M-phase (P21/c) ZrO₂ (1̄01) film with 8 layers of metal ions and vacuum on both sides, 2 N substituted for 3 O, 1× per 35 Å² surface cell on each side; r²SCAN+rVV10 (remark: not checked against measurements); surface stress along the 5.23 Å cell edge (tensile positive) -0.20 N/m; surface stress perpendicular to the 5.23 Å cell edge (tensile positive) 0.13 N/m; magnitude of the surface stress fxy (x along the 5.23 Å cell edge) 0.00 N/m